DFT results

- reaction Al(CH3CH(CH2)CH3)(Cp)* → Al(Cp)* + CH3CH(CH2)CH3* on Al/Cu-terminated η2-CuAl(001) (axes b < c < a): rev-vdW-DF2 aluminum-carbon distance in the activated complex (bond being broken) 2.41 Å, absolute value of the transition-state imaginary frequency, frozen slab 84 cm^-1, net charge on the adsorbate at the saddle point (Bader partitioning) -0.08 e, E_ZPE(TS) − E_ZPE(IS) -0.01 eV
- the reaction AlH(CH3)2* → AlH(CH3)* + CH3* on Al/Rh-terminated RhAl(110) precovered with 7.9 CH3 per nm², 1.01 nm² cell: rev-vdW-DF2 (remark: the surface itself rearranges; the layer rearranges into a higher form than its reference, and a lower one may exist) aluminum-carbon distance in the activated complex (bond being broken) 2.58 Å, absolute value of the transition-state imaginary frequency, frozen slab 140 cm^-1, net charge on the adsorbate at the saddle point (Bader partitioning) 0.25 e, E_ZPE(TS) − E_ZPE(IS) 0.03 eV